monoclinic hafnium oxide, S<sub>O</sub>-Sr<sub>Hf</sub> pair, charge state +4, 3-fold coordinated O site, C1 symmetry; RPBE at r²SCAN's lattice; average distance between the defect S atom and 3 neighboring O atoms 1.571 Å